Calculated properties

compound; space group; case; functional; result
SnAsSe₃; -; In-for-Sn substitution in a sheet, substitution level 1/6; DFT-PBE; calculated E_gap (HOMO-LUMO) 0.000 eV
tetragonal ordered In₀.₅Ga₀.₅Se; P4/mmm, #123; (110) surface plane, film 8.6 angstroms in thickness; PET-MAD-S 1.6 (machine-learned potential); surface energy γ 0.32 J m⁻²